Computed values

Q: What does rev-vdW-DF2//r2SCAN+rVV10 give for the reaction H(g) + H* → H2(g) (abstraction by a radical) at a surface Si atom on H/Si(001)-(2×1) with ε∥ = −3.0% (2.22 nm² supercell) (remark: not checked against measurements)?
A: The reaction energy (from the separated reactants to the separated products) is -1.26 eV, the reaction energy (from the separated reactants to the adsorbed products, before desorption) is -1.31 eV and the desorption energy of the gaseous product is 0.05 eV.

Q: What does CCSD(T)//ωB97X-D3(BJ) give for F atom elimination from MoF₅ upon gas-phase electron capture to leave the MoF₄⁻ anion (remark: not checked against measurements; some of this molecule's thresholds have a large triples correction)?
A: The thermochemical threshold energy at 0 K is 1.47 eV.

Task: estimate the RPBE//r2SCAN+rVV10 result for the reaction O-H* + Hf(MeCp)2Me(OMe) → O-Hf(MeCp)Me(OMe)* + MeCpH (first ligand exchange) on α-cristobalite SiO₂(101) surface with a single-silanol density of 4.9 nm⁻² (1.63 nm² supercell) (remark: r2SCAN+rVV10 missed its lab check on barriers).
Answer: activation barrier (from the adsorbed state) 1.23 eV, transition-state energy (relative to the separated reactants) 1.50 eV, reverse barrier (from the adsorbed products) 0.76 eV and overall barrier (largest rise from any state to a later one, desorption included) 1.71 eV

Task: estimate the ωB97M-V//ωB97X-D3(BJ) result for gaseous IrHF3⁺ (singlet, cation of: trifluorohydridoiridium).
Answer: electronic energy of the triplet relative to the singlet 0.46 eV

Task: estimate the r2SCAN+rVV10 on rev-vdW-DF2 geometries result for an ordered monolayer of the carboxylic acid C5H10O2 (R-COOH → RCOO* + ½ H2, R = butyl) on clean Ru(0001) (3.97 molecules per square nanometre, with 1 in the computational cell) (remark: not checked against measurements).
Answer: reaction energy per molecule (from the uncoated surface and the gas, negative if favourable) -1.73 eV and work function of the uncoated surface 5.17 eV

Task: estimate the r2SCAN+rVV10 result for the reaction SiCl2(g) → SiCl2* (addition to dangling bonds; one Si atom bonds to the bare site) at a bare Si atom at a step's edge on otherwise H-covered 4H-SiC(000-1) with bilayer steps (a neighbouring Si bears H, 2.62 nm² cell).
Answer: zero-point correction to the reaction energy (from the separated reactants to the product) 0.05 eV

Task: estimate the LAK on r2SCAN geometries result for an In atom (with a share of the trapped electrons; neighbours O at 2.11, 2.13, 2.16 and 2.65 Å; nearest metal In at 2.78 Å; 4.52 Å from the defect) at interstitial H (charge -1; as a hydroxyl; nearest metals Zn at 2.4 Å, In at 2.6 Å, In at 2.8 Å, In at 2.9 Å and In at 3.1 Å) in In-Ga-Zn oxide (amorphous, 5:1:6 metal atomic ratio) (remark: such values missed their lab check, which had only other elements; a learned potential made the glass; metals trap two of the electrons, and in HSE06 such forms are almost never as stable as charge +1; includes a lasting rearrangement of the glass).
Answer: quadrupole coupling C_Q of ¹¹⁵In 254 MHz and field-gradient asymmetry η 0.78

Q: What does PBEsol give for the band of the S-H stretch of SH bonded to Ge (4 modes per cell) on Ge(100)-(2×1), with one SH and one H on each dimer, and every SH on the same side of the row (1.3 nm² cell)?
A: The mean length of the stretching bonds is 1.364 Å.